Simulation summary

Task: estimate the PBE+U result for Zn$_2$Cr$_2$Ti$_2$O$_9$ in P$\bar{3}$c1.
Answer: lattice constant a 5.143 Å and c-axis length 13.80 Å